Crystal  Symmetry  Functional  Theoretical maximum bandgap in the neighbourhood of the Fermi energy [eV]  Theoretical electronic gap between occupied and empty levels [eV]
MgCdZn2Te4  Amm2  DFT-HSE06  2.059  2.059
stannite-type Cu2CdGeTe4  -  mBEEF  0.413  0.117